DFT results

- WMo2Ge6(010) slab (space group Immm, #71), 4.1 Å slab: r²SCAN+SOC workfunction 4.61 eV
- BaCaB4F16 (space group C2/m, #12): r²SCAN+rVV10 calculated VBM–CBM gap 8.65 eV
- In6P2As3Sb (space group P-4m2, #115), neutral antimony on the arsenic site (SbAs) (site 2 of 2), 24-atom supercell, referenced to the pure elements: DFT (PBEsol) E_form 0.44 eV
- LaPtGe2 (space group Cmcm): DFT (PBEsol) lowest zone-centre optic mode frequency (negative when imaginary) 44.78 1/cm
- In4AlSb5(100) slab (space group I-4m2, #119), 9.1 Å slab: BEEF-vdW calculated Eg (direct) 0.751 eV
- Mg2RuSn (space group P63/mmc), neutral Mg-on-Ru antisite, 32-atom cell: HSE06 hybrid DFT (remark: doubtful: the average over energy may be far from the value at the Fermi level itself, and can even change the other way) DOS within ~0.4 eV of EF 0.452 states/eV per atom
- Ti2NiAl3(10-10) slab (space group P6_3/mmc, #194), 8.8 Å slab: DFT (PBEsol) E_surf 1.86 J/m^2
- InGa4P5 (space group R3m): HSE06 hybrid DFT unit-cell parameter a 3.923 angstrom, unit-cell edge length c 48.22 angstrom, ρ_calc 4.252 g cm⁻³, average distance from each atom to its closest neighbor 2.379 angstrom, shortest nearest-neighbor distance 2.356 angstrom
- Ca8PtIn2 (space group C2/m, #12): DFT (PBEsol) lowest zone-centre optic mode frequency (negative when imaginary) 38.14 1/cm
- Zn2SiO4-II, tungsten-on-silicon substitution (WSi), 1-in-4 replacement: r2SCAN meta-GGA total spin moment per cell 1.926 μB
- MgGeSn2O6 (space group R3, #146), bismuth-on-tin substitution (BiSn) (site 1 of 2), 1-in-8 replacement: HSE06 hybrid DFT calculated largest energy gap near the Fermi level 2.333 eV, calculated HOMO-LUMO energy gap ΔEHL 0.000 eV, total spin moment per cell 1 μB, largest local magnetic moment (spin contribution) 0.121 μB
- NiO (space group R-3m, #166), silicon-on-oxygen substitution (SiO), 1-in-32 replacement: DFT (PBEsol) unit-cell parameter a 2.941 angstrom, unit-cell edge length c 7.107 angstrom, average distance from the dopant site to its 6 nearest neighbors 2.113 angstrom, relative change in volume per atom 1.495 %
- W6Se3S (space group Amm2, #38): GFN1-xTB (tight binding) DOS within ~0.4 eV of EF 0.668 states/eV per atom
- InAl3P3Sb (space group R3m, #160), neutral indium vacancy (VIn), 32-atom simulation cell: r²SCAN+rVV10 calculated largest energy gap near the Fermi level 0.948 eV, calculated HOMO-LUMO energy gap ΔEHL 0.000 eV
- MnFe11Pt4Pd2Ni2 (space group I4mm, #107): r2SCAN meta-GGA DOS within ~0.4 eV of EF 0.632 states/eV per atom, spin polarisation in the vicinity of the Fermi level -56.73 %, largest local magnetic moment (spin contribution) 3.688 μB
- MnNiFe6Co6 (space group Amm2, #38): r2SCAN meta-GGA DOS within ~0.4 eV of EF 0.554 states/eV per atom, spin polarisation in the vicinity of the Fermi level -51.75 %, largest local magnetic moment (spin contribution) 3.575 μB, mixing energy relative to MnFe3Co3 and NiFe3Co3 in the Fmm2 structure -39.67 meV atom⁻¹
- Co2Cu2Al(001) slab (space group I4/mmm, #139), 7.1 Å slab: r2SCAN meta-GGA (remark: doubtful) workfunction 4.49 eV
- Mg2Cd4Se3Te3 (space group Cm, #8), neutral cadmium vacancy (VCd) (site 1 of 4), 36-atom supercell, referenced to the pure elements: HSE06 hybrid DFT (remark: doubtful: it includes the strain energy of another functional's geometry) E_form 3.93 eV
- B2 RuAl (space group Pm-3m, #221), scandium-on-ruthenium substitution (ScRu), 1-in-16 replacement: r2SCAN meta-GGA DOS within ~0.4 eV of EF 0.715 states/eV per atom
- Nb4Mn4Ru4Al3Ga (space group P-43m, #215): OFR2 (remark: doubtful: it includes the strain energy of another functional's geometry) formation energy from the elements -0.39 eV atom⁻¹
- Ta5Pd (space group Cmmm), (010) surface, 20.2 Å film: DFT (PBEsol) E_surf 2.97 J/m^2
- Sn2GeSi(110) slab (space group I-42d, #122), film thickness: 8.6 Å, termination: H: r²SCAN+rVV10+SOC CBM depth below vacuum 3.43 eV
- Ca2AuGe2 (space group C2/m, #12), strontium-on-calcium substitution (SrCa) (11-fold site), 1-in-12 replacement: BEEF-vdW DOS within ~0.4 eV of EF 0.313 states/eV per atom
- Hf5Ir3 (space group P6_3/mcm, #193): r2SCAN meta-GGA DOS within ~0.4 eV of EF 0.823 states/eV per atom